Computed values

| crystal | space group | theory | result |
|---|---|---|---|
| C<sub>10</sub>H<sub>10</sub>Br<sub>2</sub>N<sub>2</sub>O<sub>3</sub> | #2 | r2SCAN+rVV10 | E(VB) − E(VB−1) 0.05 eV |
| CrPSe3 | P-1 | r2SCAN+rVV10 | hole mass along an axis tilted 7° from [01−1] 0.96 m₀; m<sub>h</sub>* (20° from a*) 3.8 m₀; hole mass along an axis tilted 15° from [111] 9.8 m₀ |